Calculated properties

PET-MAD-S 1.6 (machine-learned potential) gives 4H-carborundum in P63mc (starting from the P63mc structure) a total-energy difference E − E_Cm of -292.6 meV per atom.